{"compound": "•N=Si2 center near the interface of Si3N4 on Si(001)", "system": "1.6 Å into the amorphous Si3N4 from interface 1, total charge 0, reaction: N• + H2 → N-H + H", "method": "r2SCAN", "remark": "one path at one site in one model; the bonds that change differ from those named; not checked against measurements", "forward activation energy [eV]": 1.27, "E_a,rev [eV]": 0.79, "total-energy change from initial to final state [eV]": 0.47}
{"compound": "zincite (ZnO)", "system": "Li-on-Zn substitution paired with a vacancy on the Zn sublattice, minimum-energy configuration at every charge state", "method": "r2SCAN", "remark": "not checked against measurements", "lowest principal value of the defect elastic dipole, q = -1, Fermi energy at the valence-band maximum (expansion positive) [eV]": -4.7, "middle principal elastic dipole moment at charge -1, Fermi level at VBM (sign convention: positive expands the crystal) [eV]": -3.6, "largest elastic dipole eigenvalue at charge -1, Fermi energy at the valence-band maximum (positive if the lattice expands) [eV]": -3.2}
{"compound": "pristine (111) face of Cu2O", "system": "ordered monolayer of the phosphonic acid C11H25O4P (R-PO(OH)2 → RPO3H* + H*, R = 11-hydroxyundecyl, H* on a surface anion)", "method": "rev-vdW-DF2", "remark": "this kind of calculation missed its lab check; a non-stoichiometric surface may be more stable; at one density or more, not every molecule is bonded to the surface; at one density or more, protons moved, so the layer isn't quite the equation's product; at one density or more, includes a rearrangement of the surface", "packing density with the lower energy per molecule (3.23 vs. 4.84) [molecules/nm²]": 3.23}
{"compound": "amorphous ZrSiO4", "system": "reaction Zr-O + H2O → Zr-OH + H-O of one molecule with one Zr-O bond, at one 2.23 Å bond picked as typical, with the attacked Zr bonded to 7 O, and the leaving O to 4 Zr at angles of 97°, 109° and 140° to the bond, before the molecule comes", "method": "r²SCAN+rVV10", "remark": "a learned potential made the glass", "net atomic charge on the attacked Zr (Bader) [e]": 2.72, "AIM charge on the departing oxygen atom [e]": -1.34}
{"compound": "bare Ru(0001) slab", "system": "reaction Ti(NMe2)4 → Ti(NMe2)3* + NMe2* (Ti(NMe2)4 = tetrakis(dimethylamido)titanium) at a full inhibitor layer of (dimethylamino)trimethylsilane (bound by SiMe3(NMe2) → SiC5H14N* + ½ H2; 1.9 per nm²), supercell area of 1.57 nm²", "method": "optB88-vdW//r²SCAN+rVV10", "remark": "not checked against measurements; the inhibitors move aside, over an unknown barrier", "reaction energy from the separated reactants to the adsorbed products [eV]": -0.06}
{"compound": "amorphous InGaZnO_x (In/Ga/Zn molar ratio 2/1/3)", "system": "O atom (of those within 4 Å) whose 1s level changes most at an O vacancy holding one H (charge +1)", "method": "HSE06 on r²SCAN geometries", "remark": "such values missed their lab check; a learned potential made the glass", "average magnitude of C_Q = e²qQ/h for ¹⁷O across 6 sites [MHz]": 3.81, "smallest absolute ¹⁷O NQCC (C_Q) of 6 oxygen sites [MHz]": 1.01, "¹⁷O NMR quadrupolar coupling magnitude abs(C_Q), highest of 6 sites [MHz]": 5.85, "standard deviation (1σ) of the magnitude of the ¹⁷O quadrupolar coupling constant C_Q over 6 sites [MHz]": 1.91}
{"compound": "*CH3C(CH2)CH2 → *CH3C(CH)CH2 + *H on the Al/Ni-terminated NiAl(110) facet", "method": "r²SCAN+rVV10//rev-vdW-DF2", "remark": "the same calculation in rev-vdW-DF2 missed its lab check", "intrinsic activation energy of the surface step, from the adsorbed reactant [eV]": 0.61}
{"compound": "gaseous ReO2(NMe2)", "system": "name: (dimethylamido)dioxorhenium", "method": "binary-encounter-Bethe (BEB) theory on Hartree-Fock orbitals with an ωB97M-V threshold", "remark": "not checked against measurements; Hartree-Fock's electronic state may differ from DFT's", "total electron-impact ionization cross section Q_ion(70 eV) [Å²]": 13.7, "total electron-impact ionization cross section Q_ion(100 eV) [Å²]": 13.8, "total electron-impact ionization cross section Q_ion(200 eV) [Å²]": 11.5, "total electron-impact ionization cross section Q_ion(500 eV) [Å²]": 7.02, "total electron-impact ionization cross section Q_ion(1000 eV) [Å²]": 4.33}
{"compound": "the gas-phase reaction [GaH2Me]2 → 2 GaH2Me", "method": "a collision-limit estimate on ωB97M-V//PBE0-D3(BJ)", "remark": "not checked against measurements", "upper-bound log10 k(p→∞) at 200 °C, with k in s⁻¹": 7.2, "upper-bound log10 k(p→∞) at 300 °C, with k in s⁻¹": 9.0, "upper-bound log10 k(p→∞) at 400 °C, with k in s⁻¹": 10.2}
{"compound": "a-InGaZnO4 at a low density of 5.53 g/cm³", "system": "In atom (bonded to 6 O at 2.06 to 2.40 Å), defect-free quenched configuration #6", "method": "HSE06 on r²SCAN geometries", "remark": "such values missed their lab check, which had only other elements; a learned potential made the glass", "¹¹⁵In nuclear quadrupole coupling constant (C_Q) [MHz]": 216}
{"compound": "2×1-reconstructed Si0.5Ge0.5(100) surface, one H per dimer atom", "system": "etch step (*Si)2(*SiH)GeH + F2(g) → (*Si)(*SiH)GeHF + *SiF (F2 breaking the Ge-Si back bond), bonded neighbors of one Ge in the initial state: H (1.54 Å), Si (2.40 Å), Si (2.41 Å), Si (2.44 Å), lateral cell area 1.22 nm²", "method": "rev-vdW-DF2//r²SCAN+rVV10", "remark": "not checked against measurements; one random arrangement of the alloy", "ΔE_rxn (separated reactants → product) [eV]": -5.87}
{"compound": "gas-phase dissociative ionization e⁻ + AlCl(NMe3) → AlCl + NMe3⁺ + 2 e⁻", "method": "r²SCAN-D4//ωB97X-D3(BJ)", "remark": "not checked against measurements", "thermochemical threshold E_th(0 K) [eV]": 8.13}
{"compound": "Ru at the Σ13 (510)[001] STGB in fcc Cu", "system": "solute replacing Cu at 2.2 Å from the GB plane, coverage of 1 atom per 0.98 nm²", "method": "r2SCAN", "remark": "this method missed its lab check", "E_seg relative to a substitutional site in bulk Cu (negative if bound) [eV]": -0.01}
{"compound": "amorphous HfO2 with 6.7 OH/nm²", "system": "chlorotrimethylsilane adsorbed, supercell area of 1.19 nm²", "method": "transition-state theory on optB88-vdW//r²SCAN+rVV10", "remark": "not checked against measurements; one patch of a glass that a learned potential made", "activation energy for molecular desorption from the Arrhenius equation at 250 °C [eV]": 0.83, "base-10 logarithm of the rate constant for desorption of the intact molecule in s⁻¹ at 150 °C": 6.4, "base-10 logarithm of the rate constant for desorption of the intact molecule in s⁻¹ at 250 °C": 8.4, "base-10 logarithm of the rate constant for desorption of the intact molecule in s⁻¹ at 350 °C": 9.6, "base-10 logarithm of the rate constant for desorption of the intact molecule in s⁻¹ at 450 °C": 10.5}
{"compound": "single CO2 molecule on a free-standing h-BN monolayer with a pore formed by removing one six-membered ring and passivating each of the 6 edge atoms with one H", "method": "HSE06-D3(BJ) on r²SCAN+rVV10 geometries", "remark": "r2SCAN+rVV10 missed its lab check on the few such cases measured; bonds of the sheet break open; the molecule pulls one of the sheet's atoms from its place; one such state, which may not be the lowest", "energy relative to the free gas (chemisorbed) [eV]": -0.65}
{"compound": "amorphous SiO2 with a surface OH density of 4.1 nm⁻²", "system": "reaction O-H* + SiHCl3 → O-SiCl3* + H2 (first ligand exchange), simulation cell of area 1.45 nm²", "method": "transition-state theory on HSE06-D3(BJ)//r²SCAN+rVV10 with a ωB97M-V cluster correction", "remark": "r2SCAN+rVV10 missed its lab check on barriers; one patch of a glass that a learned potential made", "log10 of the rate constant (s⁻¹) for reaction from the adsorbed state at 300 °C": -0.6, "log10 of the rate constant (s⁻¹) for reaction from the adsorbed state at 400 °C": 1.2}